Simulation summary

formula  symmetry  case  theory  remark  formation energy [eV]
Ca2Pd4ZnSb3  P-4m2  neutral Pd vacancy (site 1 of 3), 30-atom cell, from the pure elements  PBEsol  -  1.09
SrTiVO5  C2/c  neutral O vacancy (site 3 of 3), 32-atom cell, from the pure elements  HSE06  doubtful: it includes the strain energy of another functional's geometry  4.34
monoclinic Ga7P2As4Sb  Cm  neutral Ga-on-As antisite (site 4 of 4), 42-atom supercell, elemental reference states  MACE-MPA-0 (machine-learned potential)  -  1.37
monoclinic In2GaSb3  P2_1  neutral Sb-on-Ga antisite, 24-atom supercell, elemental reference states  r2SCAN  doubtful  1.72